Calculated properties

compound & symmetry & functional & stiffness coefficient c44 [GPa] & stiffness coefficient c55 [GPa] & stiffness coefficient c66 [GPa] \\
\hline
Ag1 Al1 Se1 Te1 & I212121 & r²SCAN+rVV10 & 20.5 & 19.2 & 24.1 \\